{"compound": "InGaZnO₄ in a low-density amorphous state at 4.75 g/cm³", "system": "O atom (bonded to 1 In and 2 Ga; 3.90 Å from the defect) at interstitial H (charge -1; as H on metal; nearest metals In at 1.7 Å, Zn at 2.8 Å, Ga at 3.6 Å and Ga at 3.8 Å)", "method": "DFT (r2SCAN)", "remark": "not checked against measurements; a learned potential made the glass; usually not the lowest form at this charge; without the cell's charged background, about 0.2 eV higher per unit of positive charge; with the core hole its sign may differ", "initial-state O 1s core-level binding energy shift relative to the O average in the defect-free film [eV]": 0.11, "initial-state ΔBE(O 1s) vs. the same atom without the defect [eV]": -0.04}